## the gas-phase ion-pair formation e⁻ + SbH2(iPr) → SbH2⁻ + iPr⁺ + e⁻
PBE0-D3(BJ)//ωB97X-D3(BJ) results
remark: not checked against measurements
reaction threshold energy from thermochemistry at 0 K: 8.11 eV

## Si(100)-(2×1), with one Cl on each dimer atom, C atom (in CH3; bonded to 3 H, and to Si of the surface) of reacted AlMe2Cl (split into CH3AlCl2 (with Cl from the slab, with no bond to the surface) and CH3 (on Si)), coverage 0.85 per nm²
HSE06 ΔSCF on r2SCAN+rVV10 geometries results
remark: not checked against measurements; other products may be lower
C 1s binding energy shift relative to C bonded to 3 H and Al in gas-phase AlMe2Cl: -0.44 eV

## the aqueous cleavage of the Si-N bond of Si(NH2)3-N(SiH3)2 (a cluster model of silicon nitride) by H3PO4, 3 further explicit waters, etchant at 1 mol/L, associative path
ωB97M-V/SMD//B3LYP-D4 results
remark: this method missed its lab check; probably overstates the barrier, as another protonated group would leave first; ωB97M-V's Si-N barriers are far below those from measured etch rates
maximum Gibbs energy rise from the reactants or any minimum to a later transition state at 25 °C: 73.1 kJ/mol
log10(k$_{Eyring}$/s⁻¹) per bond at 25 °C with 1 mol/L etchant: 0.0

## step from cyclo[C(CHCH$_{2}$)CHCHCHCHCH]* and O* (initial state) to cyclo[C(CHCH)CHCHCHCHCH]* and OH* (final state) on the Ru(10$\bar{1}$5) facet
harmonic transition-state theory on r2SCAN+rVV10//rev-vdW-DF2 results
remark: the same calculation in rev-vdW-DF2 missed its lab check on barriers
common logarithm of the rate constant of the forward reaction in s⁻¹ per site, at 200 °C and unit coverages: -3.3
common logarithm of the rate constant of the forward reaction in s⁻¹ per site, at 300 °C and unit coverages: -0.6
common logarithm of the rate constant of the forward reaction in s⁻¹ per site, at 400 °C and unit coverages: 1.4
log10 k$_{b}$ (s⁻¹ per site, unit coverages) at 300 °C: 1.2

## β-Ga2O3 (C2/m) with W on 4.17% of the Ga sites (1.6×10²¹ cm⁻³), periodic array of neutral dopants, site beside 6 O, at the undoped r2SCAN lattice, site symmetry m, no spin-orbit coupling
LAK on r2SCAN geometries results
remark: not checked against measurements; dopant states pin the Fermi level, so the carrier count is an estimate
calculated mean energy of the majority-spin W d level in the gap (above the valence band edge): 3.03 eV
calculated bottom of the majority-spin W d level in the gap (above the valence band edge): 2.98 eV
calculated top of the majority-spin W d level in the gap (above the valence band edge): 3.07 eV
filling of the majority-spin W d level in the gap: 100 %
share on W of the majority-spin W d level in the gap: 80 %

## Cu(100)-supported Sn4 cluster, most favorable adsorption geometry found, cluster unreacted with the surface
DFT-PBEsol results
remark: the same calculation in r2SCAN+rVV10 missed its lab check; the program warned about an electronic state
E$_{b}$ = (E$_{slab}$ + n E$_{atom}$ − E$_{cluster}$/slab)/n: 4.30 eV

## TiN (titanium(III) nitride) [Fm$\bar{3}$m], free-standing 0.85 nm thick (100) film, [001] transport, 4 ML slab, 300 K
DFT-r2SCAN results
remark: not checked against measurements
ballistic conductance per unit width at E − E$_{F}$ = -0.2 eV: 9.97 G₀/nm
ballistic conductance per unit width at E − E$_{F}$ = -0.1 eV: 10.7 G₀/nm
ballistic conductance per unit width at E − E$_{F}$ = +0.1 eV: 13.3 G₀/nm
ballistic conductance per unit width at E − E$_{F}$ = +0.2 eV: 14.2 G₀/nm

## amorphous InGaZnO$_{4}$ generated with a cooling rate of 3 K/ps, O atom (bonded to 2 In, 1 Ga and 1 Zn at 1.83 to 2.26 Å), sample 2, generated by quenching, no defect introduced
HSE06 on r2SCAN geometries results
remark: such values missed their lab check; a learned potential made the glass
C_Q (e²qQ/h) of ¹⁷O: 4.03 MHz

## Mo(110) slab with a p(2×1) array of O adatoms in threefold-coordinated hollows (½ monolayer), O atom (bonded to C, and to Mo of the surface) of intact adsorbed tricarbonyl(1,3-cyclohexadiene)ruthenium, surface coverage 0.89 nm⁻²
RPBE ΔSCF on r2SCAN+rVV10 geometries results
remark: its lab check passed, but had no case like this; at best metastable, as a reacted form is lower
binding energy of the O 1s photoemission line (zero at the Fermi level, calibrated using one measured line): 531.27 eV

## a-HfO$_{2}$/a-InGaZnO$_{4}$ stack, O atom (bonded to 2 Ga at 1.86 to 1.89 Å, 1 Hf at 2.26 Å and 1 In at 2.34 Å; 3.3 Å from the defect's centre; 2.0 Å into the amorphous InGaZnO4 from the interface) at interstitial H (charge +1; 0.4 Å into the amorphous HfO2 from the interface) in a stack
HSE06 ΔSCF results
remark: atoms' shifts narrowly missed their lab check; one small model of the interface; includes a wider rearrangement of the stack
O 1s core-electron binding energy shift (ΔCEBE), zeroed at the interior average of the amorphous InGaZnO$_{4}$ film without the defect: 0.83 eV

## ion-pair process e⁻ + Mo(C$_{2}$H$_{4}$)(CO)$_{3}$ → [Mo(C$_{2}$H$_{4}$)(CO)$_{2}$]⁻ + [CO]⁺ + e⁻ (gas phase)
B2GP-PLYP-D3(BJ)//ωB97X-D3(BJ) results
remark: not checked against measurements
reaction threshold energy from thermochemistry at 0 K: 14.96 eV

## CH$_{3}$* on Si-terminated IrSi(011) (setting with b < a < c)
detailed balance with unit sticking on RPBE//rev-vdW-DF2 results
remark: the same calculation in rev-vdW-DF2 missed its lab check on binding energies
log10 k$_{des}$ (s⁻¹) at 200 °C: -7.1
log10 k$_{des}$ (s⁻¹) at 300 °C: -3.1
log10 k$_{des}$ (s⁻¹) at 400 °C: -0.3